DFT results

DFT-r2SCAN run on RhSi₄ (P3₁21) finished: ε″ (interband, 3 eV) = 25, ε″ (interband, 5 eV) = 14
DFT-r2SCAN run on TiIr₂Pt (P4/mmm) finished: ε″ (interband, 3 eV) = 40, ε″ (interband, 5 eV) = 8.0
DFT-r2SCAN run on Sr2Pd3PtSn4 (P-4m2) finished: ε″ (interband, 3 eV) = 4.8, ε″ (interband, 5 eV) = 7.2
DFT-r2SCAN run on TiPd5Ag2 (I4/mmm) finished: ε″ (interband, 3 eV) = 15, ε″ (interband, 5 eV) = 5.3
r²SCAN+rVV10 run on LiSn2Br6 (Pnnm) finished: ε″ (interband, 3 eV) = 1.7, ε″ (interband, 5 eV) = 4.2
DFT-r2SCAN run on PdAu2Sn4 (C2/m) finished: ε″ (interband, 0.5 eV) = 78, ε″ (interband, 0.75 eV) = 69, ε″ (interband, 1 eV) = 51, ε″ (interband, 1.25 eV) = 38, ε″ (interband, 1.5 eV) = 31, ε″ (interband, 2 eV) = 27
DFT-r2SCAN run on La₃CoGa₃Ge₂ (P6̄2m) finished: ε″ (interband, 0.5 eV) = 14, ε″ (interband, 0.75 eV) = 21, ε″ (interband, 1 eV) = 19, ε″ (interband, 1.25 eV) = 22, ε″ (interband, 1.5 eV) = 28, ε″ (interband, 2 eV) = 30
DFT-r2SCAN run on EuCoOSe (P6₃mc) finished: ε″ (interband, 0.5 eV) = 18, ε″ (interband, 0.75 eV) = 12, ε″ (interband, 1 eV) = 7.4, ε″ (interband, 1.25 eV) = 4.1, ε″ (interband, 1.5 eV) = 3.4, ε″ (interband, 2 eV) = 2.3
DFT-r2SCAN run on La2MgAu4Al3 (P-4m2) finished: ε″ (interband, 3 eV) = 7.4, ε″ (interband, 5 eV) = 8.5
DFT-r2SCAN run on YNiGa3Ge (I4mm) finished: ε″ (interband, 0.5 eV) = 78, ε″ (interband, 0.75 eV) = 44, ε″ (interband, 1 eV) = 29, ε″ (interband, 1.25 eV) = 28, ε″ (interband, 1.5 eV) = 28, ε″ (interband, 2 eV) = 32
DFT-r2SCAN run on FeNiIr₄Ga₂ (P4/mmm) finished: ε″ (interband, 0.5 eV) = 9.6, ε″ (interband, 0.75 eV) = 14, ε″ (interband, 1 eV) = 16, ε″ (interband, 1.25 eV) = 22, ε″ (interband, 1.5 eV) = 26, ε″ (interband, 2 eV) = 27
DFT-r2SCAN run on CoPd₆Cu (P4/mmm) finished: ε″ (interband, 0.5 eV) = 64, ε″ (interband, 0.75 eV) = 44, ε″ (interband, 1 eV) = 45, ε″ (interband, 1.25 eV) = 41, ε″ (interband, 1.5 eV) = 33, ε″ (interband, 2 eV) = 20